First-principles data

Calculations on KNaBaSn (No. 216) with PET-OMat-S (machine-learned potential) (remark: without LO-TO splitting) yield a highest optical phonon frequency at Γ of 129 cm⁻¹.
Calculations on Mg$_5$HgO$_6$ (No. 38) with DFT (r2SCAN) (remark: without LO-TO splitting) yield a highest optical phonon frequency at Γ of 652 cm⁻¹.
Calculations on NbPtCu4 (F-43m) (-0.8% biaxial strain in the (110) plane) with MACE-MPA-0 (machine-learned potential) (remark: without LO-TO splitting) yield a highest optical phonon frequency at Γ of 330 cm⁻¹.
Calculations on Rb$_2$SnF$_2$Cl$_4$ (No. 12) (on the lattice of Rb2GeF2Cl4) with PET-MAD-S 1.6 (machine-learned potential) (remark: without LO-TO splitting) yield a highest optical phonon frequency at Γ of 529 cm⁻¹.
With PET-OMAD-S (machine-learned potential), we obtain for Zr$_2$MgAl (No. 65) (remark: without LO-TO splitting) a highest optical phonon frequency at Γ of 292 cm⁻¹.
With r²SCAN+D3(BJ), we obtain for Bi$_2$OSe$_2$ (No. 12) (remark: without LO-TO splitting) a highest optical phonon frequency at Γ of 557 cm⁻¹.
With PET-OMat-S (machine-learned potential), we obtain for Sc$_3$GaO (No. 221) (on the lattice of Sc3FeO) (remark: without LO-TO splitting) a highest optical phonon frequency at Γ of 450 cm⁻¹.
Calculations on PdPtIn2 (Fm-3m) (on the lattice of PdNiIn2) with MACE-MPA-0 (machine-learned potential) (remark: without LO-TO splitting) yield a highest optical phonon frequency at Γ of 165 cm⁻¹.
Calculations on Au7Zn (Fm-3m) with PET-OMAD-S (machine-learned potential) (remark: without LO-TO splitting) yield a highest optical phonon frequency at Γ of 160 cm⁻¹.
Calculations on brownmillerite Sr2In2O5 (Ima2) (+1.6% uniaxial strain along [100], other dimensions held) with DFT-PBEsol (remark: without LO-TO splitting) yield a highest optical phonon frequency at Γ of 663 cm⁻¹.
Calculations on ScPdAg (No. 63) (+1.5% shear strain between [010] and [100]) with DFT (r2SCAN) (remark: without LO-TO splitting) yield a highest optical phonon frequency at Γ of 240 cm⁻¹.
With hybrid DFT (HSE06), we obtain for LaAg$_2$Al$_2$ (No. 139) (remark: without LO-TO splitting) a highest optical phonon frequency at Γ of 339 cm⁻¹.